| crystal | symmetry | case | method | remark | result |
|---|---|---|---|---|---|
| reaction Ru(CH2CHCHCH2)(PhEt)* → Ru(CH2CHCCH2)(PhEt)* + H* on Ru(10-15) precovered with 5.9 O per nm² | - | 1.69 nm² cell, PhEt: ethylbenzene | RPBE//rev-vdW-DF2 | the layer rearranges into a higher form than its reference, and a lower one may exist; the search may have missed a lower arrangement of the layer | intrinsic activation energy of the surface step, from the adsorbed reactant 1.15 eV; ETS relative to the gas-phase reactant 1.11 eV |
| boron nitride | #186 | wurtzite structure, in tension along [10-10], other stresses relaxed | r2SCAN meta-GGA | - | interatomic distance of the most elongated B-N neighbor pair at 10% strain in tension 1.738 Å; interatomic distance of the most elongated B-N neighbor pair at 11.2% strain in tension 1.785 Å; interatomic distance of the most elongated B-N neighbor pair at 11.9% strain in tension 1.807 Å; interatomic distance of the most elongated B-N neighbor pair at 12.5% strain in tension 1.846 Å |
| Al8SbAs7 | F-43m | O on As's site, an ordered alloy, on the 24g site with 4 Al neighbours at a mean 2.47 Å | HSE06 hybrid DFT | - | distance between O and its nearest neighbor Al in the +1 charge state 1.92 Å; off-centre displacement of the O atom at charge +1 0.67 Å; distance between O and its nearest neighbor Al in the -1 charge state 1.76 Å; off-centre displacement of the O atom at charge -1 1.01 Å |
| zirconium interstitial in amorphous Ru37Ta37N26 | - | relaxed from the largest voids, mean over sites | r2SCAN meta-GGA | not checked against measurements; a learned potential made the glass | solution energy referenced to bulk Zr -0.67 eV |
| bare rutile GeO2(110) | - | ordered monolayer of the carboxylic acid C9H18O2 (R-COOH → RCOO* + H*, R = octyl, H* on a surface anion), 3.74 molecules per nm², 2 per cell | r²SCAN+rVV10 on rev-vdW-DF2 geometries | not checked against measurements; sensitive to the slab's thickness | grafting energy per molecule from the vapour onto the ungrafted surface (favourable when negative) -2.83 eV |
| amorphous HfO2 film on amorphous Al2O3 | - | O vacancy with added H (charge -1; 0.3 Å into the amorphous HfO2 from the interface; nearest its centre are H at 0.0 Å, Al at 1.6 Å and Hf at 2.0 Å) in a stack | PBEsol on HSE06 geometries | atoms' shifts narrowly missed their lab check; one small model of the interface; includes a wider rearrangement of the stack | Al 2p ΔBE due to the defect (initial state, single atom, r = 3.5 Å from the defect centre) -0.27 eV; Al 2p ΔBE due to the defect (initial state, single atom, r = 3.7 Å from the defect centre) -0.81 eV |
| bixbyite indium oxide | - | substitutional As impurity at the O site (As_O), net spin 0 μB at charge +3 and 1 μB at charge +2, in a metastable form at charge +3 | HSE06 hybrid DFT | it has rearranged away from the named sites; a lower electronic state was found; one charge is never the lowest (negative U); one vibration describes it poorly; from an extrapolated curve; such values missed their lab check | mean number of phonons emitted (Huang–Rhys factor) on relaxing in charge state +2 from the charge +3 geometry 48 |
| tetragonal PbTiO3 | P4mm | interstitial Mo | r2SCAN meta-GGA | the spin is unsure; a lower state may be missing | number of unpaired spins in charge state +1 3; number of unpaired spins in charge state 0 2 |
| clean Ir(111) | - | band of the skeletal bend at CH bonded to two C and Pt (mixed with the skeletal bend at C bonded to three C; the lower in wavenumber of 2 such; 2 modes per cell) at the reacting site after the step Pt(MeCp)Me3 → Pt(MeCp)Me2* + Me*, 1.0 nm² cell | r²SCAN+rVV10 | such values missed their lab check in r2SCAN+rVV10; other bonds also changed, which the equation doesn't show; the product may have lower forms | minimum harmonic wavenumber among the band's modes 310 1/cm; upper end of the band's harmonic frequency range 323 1/cm |
| amorphous In-Ga-Zn oxide (In:Ga:Zn = 5:1:3) | - | In atom (bonded to 6 O at 2.12 to 2.42 Å), defect-free, quenched sample 6 | r2SCAN meta-GGA | such values missed their lab check, which had only other elements; a learned potential made the glass | ¹¹⁵In C_Q -159 MHz; EFG tensor asymmetry 0.51 |
| zinc-blende ZnSe | F-43m | interstitial Ar | r²SCAN with HSE06 band edges | the carriers may be the host's own; a lower state may be missing | upper limit of the stable charge-state range 2 e; lowest stable net charge 0.00 e |
| amorphous multicomponent oxide with In, Ga and Zn cations in a mole ratio of 1:3:6 | - | O atom (bonded to 3 In and 1 Zn; 3.81 Å from the defect) at an O vacancy (charge +2; the missing O was bonded to 1 Ga and 3 Zn; nearest metals Zn at 2.0 Å, Zn at 2.1 Å, Zn at 2.1 Å, Ga at 2.5 Å and Zn at 3.2 Å) | HSE06 on r²SCAN geometries | such values missed their lab check; a learned potential made the glass | ¹⁷O quadrupolar coupling constant C_Q 3.72 MHz |
| baddeleyite-type hafnium oxide | - | vacancy–N defect pair (V_O–N_O), on the O site with 3 Hf neighbours at a mean 2.08 Å and the O site with 3 Hf neighbours at a mean 2.08 Å, net spin 0 μB at charge +3 and 1 μB at charge +2, in a metastable form at charge +3 | HISS | a lower electronic state was found; one charge is never the lowest (negative U); such values missed their lab check | vertical emission energy for recombination of a conduction band electron with the defect in charge state +3 0.87 eV |
| CuCl(110) | - | reaction Cu* + PEt3(g) → Cu(PEt3)* at a top Cu atom (originally bonded to 3 Cl), 1.60 nm² cell | ωB97M-V//r²SCAN+rVV10 | not checked against measurements; the whole slab distorted, so it may not be the real surface | reaction energy of the ligand's uptake -1.62 eV |
| reaction HfCpN* → Hf(Cp)* + N* on Hf/N-terminated HfN(100) | - | - | rev-vdW-DF2 | this method puts whole depositions too far uphill | surface reaction energy ΔE, each adsorbate in its own cell 2.52 eV |
| reaction MoH2Cp2* → MoHCp2* + H* on Mo(321) precovered with 10.8 H per nm² | - | 1.67 nm² cell | harmonic transition-state theory on r²SCAN+rVV10//rev-vdW-DF2 | the same calculation in rev-vdW-DF2 missed its lab check on clean surfaces' barriers; an adsorbate's ring lies on the surface, and has nearly left its metal; may be too fast, as any rise to the separated fragments isn't counted | log₁₀ of the forward rate constant kf (s⁻¹) at 200 °C 12.5; log₁₀ of the forward rate constant kf (s⁻¹) at 300 °C 12.5; log₁₀ of the forward rate constant kf (s⁻¹) at 400 °C 12.5 |
| decomposition of adsorbed (CH3)2NNH2 to adsorbed N(CH3)2 and adsorbed NH2 on the Pt(111) surface | - | - | RPBE//rev-vdW-DF2 | not checked against measurements | surface reaction energy ΔE, each adsorbate in its own cell 0.02 eV |
| amorphous Si2N2O network | - | reaction Si-N + H2S → Si-SH + H-N of one molecule with one Si-N bond, at one 1.69 Å bond picked as typical, with the attacked Si bonded to 3 N and 1 O, and the leaving N to 3 Si at angles of 121° and 139° to the bond | rev-vdW-DF2 on r²SCAN+rVV10 geometries | barely checked against measurements; a learned potential made the glass; other bonds change too; probably about 0.2 eV too low, to judge by coupled cluster on molecules; the attacked bond doesn't fully break | barrier height ΔE‡ relative to the infinitely separated molecule and glass 3.20 eV; barrier to reaction from the molecule's energetically most favourable state beside the bond 0.48 eV |
| reaction Ni(EtCp)2(g) + Si2H6(g) → NiSi2(s) + 2 cyclo[C(CHCH3)CHCHCHCH](g) + 4 H2(g) | - | - | r²SCAN+rVV10//rev-vdW-DF2 | this method missed its lab check, putting depositions too far uphill | reaction energy without zero-point or thermal corrections 0.51 eV; Gibbs reaction energy at 200 °C, all gases at 1 bar each -2.18 eV; Gibbs reaction energy at 300 °C, all gases at 1 bar each -2.66 eV; Gibbs reaction energy at 400 °C, all gases at 1 bar each -3.14 eV |
| amorphous InGaZnO4 with 6.9 OH per nm² | - | band of the bend of OH bonded to two Zn (mixed with the bend of OH bonded to Ga; the higher in wavenumber of 2 such; one mode per cell) at the reacting site after the step O-H* + AlMe3 → O-AlMe2* + CH4, 1.2 nm² cell | r²SCAN+rVV10 | such values missed their lab check in r2SCAN+rVV10; one small patch, and a learned potential made the glass; the product may have lower forms | harmonic vibrational wavenumber ν̃ 868 1/cm; harmonic frequency ω of the deuterated analog (D for H) 654 1/cm |
| cobalt | #225 | adsorbed N* on the (111) facet, unreconstructed, with the B step (close-packed, with a triangular microfacet), on the vicinal (332) surface with terraces 11.3 Å wide, one N per 7.3 Å of step, with N in the terrace's middle, in an hcp hollow, bonded to 3 Co of the terrace | RPBE on rescaled PBEsol geometries | - | local magnetic moment on N 0.1 Bohr magnetons |
| AlH(CH3) adsorbed on Al-terminated θ-CuAl2(001) precovered with 1.1 iPr-amd per nm² | - | 1.83 nm² cell, iPr-amd: N,N'-diisopropylacetamidinate | rev-vdW-DF2 | this method missed its lab check on clean surfaces | ΔEf vs. Al(s) and CH4(g) 0.05 eV |
| Si(100)-(2×1) with every dimer capped by one NH2 and one H, the NH2 groups aligned on one side of the row | - | Al atom (bonded to 3 C, and to N of the surface) of intact adsorbed AlEt3, coverage 0.85 per nm² | PBEsol ΔSCF on r²SCAN+rVV10 geometries | not checked against measurements | Al 2p3/2 BE shift vs. Al bonded to 3 C in AlEt3(g) -2.92 eV |
| metathesis reaction WH(O)Cl3 + SiH4 → WH2(O)Cl2 + SiH3Cl in the gas phase | - | - | ωB97X-D3(BJ) | - | ΔSr(T = 298 K, P = 1 bar) 18.1 J/(mol K); zero-point energy correction to the reaction enthalpy 3.9 kJ/mol |